DFT results

amorphous InGaZnO₄, Ga atom (bonded to 5 O; 3.71 Å from the defect) at interstitial H (charge -1; as H on metal; nearest metals Zn at 1.7 Å, Zn at 1.7 Å, In at 2.6 Å, Ga at 3.3 Å and Zn at 3.3 Å) by r²SCAN (remark: such values missed their lab check; a learned potential made the glass; usually not the lowest form at this charge) => quadrupole coupling C_Q of ⁷¹Ga 9.7 MHz, field-gradient asymmetry η 0.80